crystal	case	functional	remark	core-level Zn 2p binding-energy shift (relative to its element's mean in the defect-free film) [eV]
amorphous In-Ga-Zn-O (In:Ga:Zn = 10:1:1)	Zn atom (neighbours O at 1.90, 1.93, 1.93 and 2.01 Å; nearest metal In at 2.96 Å), no defects, quench #1	r2SCAN ΔSCF	not checked against measurements; a learned potential made the glass	-0.22